First-principles data

## monoclinic Ag1 Al2 Cu1 Se8 Zn4 (space group Cm, monoclinic)
HSE06 results
mean distance from Ag to its 4 nearest neighbours: 2.585 Å
mean distance from Cu to its 4 nearest neighbours: 2.443 Å

## Nb2Pt3 (space group Immm), (001) surface, 21.2 Å film
PBEsol results
calculated band gap: 0.00 eV

## cubic Al1 Mg1 Nb1 Ru1 (space group F4̄3m, cubic), neutral point defect Al(Nb), 32-atom simulation cell
SOGGA11-X results
remark: doubtful: the moment doesn't fit the electron count, so bands are partly filled on this k-mesh
calculated widest gap near the Fermi level: 1.061 eV
calculated gap between filled and empty levels: 0.000 eV
net spin moment of the cell: 1.5 μB
largest spin moment on one atom: 0.193 μB

## (101) tetragonal Co4 Fe1 surface (space group I4/m, tetragonal), slab thickness = 7.6 Å
TASK results
work function: 3.72 eV

## Co6BSn2 (space group Fm-3m), (111) surface, 4.3 Å film
PBEsol results
net magnetic moment: 0.65 μB per atom

## gamma-Ge3N4 (space group Fd-3m)
PET-MAD-S 1.6 (machine-learned potential) results
shear modulus (Hill average): 169.8 GPa
Young's modulus (Hill average): 410.2 GPa
elastic constant C11: 379.4 GPa
elastic constant C12: 161.0 GPa
elastic constant C44: 228.3 GPa
Poisson's ratio (Hill average): 0.208
measured: shear modulus 141 GPa (γ, spinel, nanoindentation)

## orthorhombic As1 Ir1 Zr1 (space group Imm2, orthorhombic)
r2SCAN+rVV10 results
calculated band gap: 0.00 eV

## tetragonal Ag1 Cu1 Ge1 Hg1 Te4 (space group I4̄, tetragonal), point defect Cd(Hg), 1-in-5 replacement
PBEsol+D3(BJ) results
calculated gap between filled and empty levels: 0.000 eV

## AuSb (space group R-3m), (11-20) surface, 4.1 Å film
r²SCAN results
surface energy: 0.44 J/m²

## CsRb3Mg4P4 (space group I4mm)
r²SCAN results
mean electron effective mass: 0.29 electron masses

## (110) tetragonal Ge4 Mo1 W1 surface (space group P4/mmm, tetragonal), slab thickness = 4.7 Å
HSEsol results
remark: doubtful: it includes the strain energy of another functional's geometry
surface energy: 2.05 J/m²

## (111) cubic Pu1 Rh3 surface (space group Pm3̄m, cubic), slab thickness = 4.5 Å
SOGGA results
calculated band gap: 0.00 eV
measured: bulk Pu1 Rh3 (AuCu3 type, Pm-3m): band gap 0 eV (metallic, no gap)

## (010) orthorhombic Ba2 Se3 surface (space group Cmc2₁, orthorhombic), slab thickness = 17.6 Å
LDA results
remark: doubtful: it includes the strain energy of another functional's geometry
surface energy: 0.51 J/m²

## hexagonal boron nitride, point defect Ga(B), 3.12% Ga doping
DSH results
calculated widest gap near the Fermi level: 6.301 eV
calculated gap between filled and empty levels: 6.301 eV
measured: undoped BN (h-BN, P63/mmc): band gap 5.9 eV (approximate)

## tetragonal Ga2 Hf1 Zr2 (space group P4/mbm, tetragonal)
PBEsol results
volume: 19.1 Å³ per atom

## Ca2ZnNSb (space group P21/m)
HSEsol results
volume: 21.3 Å³ per atom

## tetragonal Au1 I2 Rb3 (space group I4/mmm, tetragonal), neutral point defect V(Rb) (next to 4 Au and 2 I), 30-atom simulation cell
r2SCAN+D4 results
calculated widest gap near the Fermi level: 1.994 eV
calculated gap between filled and empty levels: 0.000 eV

## (100) tetragonal Pt2 Sn1 surface (space group I4/mmm, tetragonal), slab thickness = 7.8 Å
r2SCAN+SOC results
remark: doubtful: it includes the strain energy of another functional's geometry
surface energy: 1.44 J/m²

## tetragonal Ni1 Pd9 Sn2 (space group P4/mmm, tetragonal), point defect Al(Sn), 1-in-4 replacement
r²SCAN results
density of states within about 0.4 eV of the Fermi level: 0.794 states/eV per atom
spin polarisation near the Fermi level: -28.99 %
largest spin moment on one atom: 1.067 μB

## orthorhombic indium titanate (space group Cmcm, orthorhombic)
HSE06 results
calculated widest gap near the Fermi level: 4.204 eV
calculated gap between filled and empty levels: 4.204 eV

## Mg2FeRh4Ge (space group P4/mmm)
EV93 results
density of states within about 0.4 eV of the Fermi level: 0.304 states/eV per atom
spin polarisation near the Fermi level: -5.21 %
largest spin moment on one atom: 3.313 μB

## (110) orthorhombic bismuth niobate surface (space group Cmc2₁, orthorhombic), slab thickness = 7.6 Å
PBEsol results
surface energy: 0.51 J/m²

## (010) orthorhombic Fe5 Ni3 Pd1 Pt1 surface (space group Amm2, orthorhombic), slab thickness = 5.4 Å
HSE06 results
calculated band gap: 0.00 eV

## orthorhombic Ge1 O4 Ti1 (space group Cmmm, orthorhombic)
HSE06 results
calculated widest gap near the Fermi level: 2.885 eV
calculated gap between filled and empty levels: 2.885 eV